Task: estimate the DFT (PBE) result for rhombohedral ZnMnTe2 [R3m] (remark: not the ground state).
Answer: heat of formation -0.3 eV per atom

Q: What does DFT (PBE) give for rhombohedral ZrHfS4 [R-3m] (constrained to the ZrTiS4 lattice)?
A: The density of electronic states g(E) within roughly 0.2 eV on either side of the Fermi level is 0.173 states/eV per atom.

Q: What does rVV10 give for trigonal HfMoSe2Te2 [P3m1]?
A: The calculated bandgap energy is 0.0 eV.

Q: What does PET-OMat-S (machine-learned potential) give for orthorhombic TiTa3Ru4 [Cmmm]?
A: The heat of formation is -0.4 eV per atom.

Q: What does DFT (PBE) give for orthorhombic Na3LiZn2S4 [Imm2] (+1.6% uniaxial strain parallel to [100])?
A: The E_strained − E_unstrained is 1.216 meV/atom and the uniaxial stress (+ tensile, − compressive) is 1.134 GPa.

Q: What does DFT (PBE) give for a two-dimensional crystal of SnGeSSe (remark: doubtful)?
A: The VBM depth below vacuum is 4.7 eV.

Q: What does r2SCAN meta-GGA give for CuZn [R-3m] (+1.5% biaxial strain in the (0001) plane)?
A: The calculated bandgap energy is 0.0 eV.
Measurements on unstrained CuZn (Pm-3m) find a band gap of 0 eV (metallic, no gap).

Q: What does r2SCAN meta-GGA give for L11 NiCu (biaxial ε_∥ = -3.6%, (0001) plane)?
A: The density of electronic states g(E) within roughly 0.2 eV on either side of the Fermi level is 0.710 states/eV per atom and the average Fermi velocity is 4.214 10⁵ m/s.

Q: What does DFT (PBE) give for monoclinic Co3Ni2Si10 [C2/m] (+1.5% uniaxial strain parallel to [010])?
A: The calculated bandgap energy is 0.0 eV.

Q: What does DFT (PBEsol) give for zinc-blende ZnSe (+3% biaxial strain in (001), no Poisson relaxation)?
A: The average nearest-neighbor distance is 2.487 Å, the shortest Zn–X distance (X in the first shell) is 2.487 Å and the longest center-to-vertex distance in the Zn coordination polyhedron is 2.487 Å.

Task: estimate the PET-OMAD-S (machine-learned potential) result for Cs2Pb2Cl3Br3 [P-4m2].
Answer: cell volume per atom 38 Å³ per atom

Q: What does DFT (PBE) give for hexagonal CoNi4Cu5 [P-6m2] (remark: doubtful: it includes the strain energy of another functional's geometry)?
A: The heat of formation is 0.1 eV per atom.